Q: What does DFT (LDA) give for MgCdHg3ZnTe6 (No. 1) ([010] axis strained uniaxially by +1.2%) (remark: doubtful: the gap is so narrow that the bands may be crossed or inverted)?
A: The computed VBM–CBM gap is 0.14 eV.

Q: What does PBEsol0 give for Pb2TiSnO6 (No. 99) ([110] axis strained uniaxially by -2%)?
A: The computed VBM–CBM gap is 2.98 eV.

Q: What does DFT-PBE give for Ba3Ti2SnO9 (No. 65) (+1.12% shear deformation between [010] and [100])?
A: The computed VBM–CBM gap is 2.25 eV.

Q: What does DFT (LDA) give for LiInCl2 (No. 123)?
A: The computed VBM–CBM gap is 1.49 eV.